Computed values

Calculations on the (011) surface plane of Ba$_{3}$Si$_{4}$P$_{6}$ (P2$_{1}$/m, #11) (outermost layer 2 Ba, subsurface Si, from the bulk band edges) with HSE06 yield an EA of 2.68 eV.
Calculations on a strontium-on-gallium antisite defect in strontium gallate (P2$_{1}$, #4) (at (0.27, 0.34, 0.2) on Wyckoff site 2a, growth optimized to form this defect) with r²SCAN with HSE06 band edges (remark: further charges may be stable) yield a formation energy at the VBM for charge state 0 of 3.11 eV and a formation energy at the VBM for charge state -1 of 5.18 eV.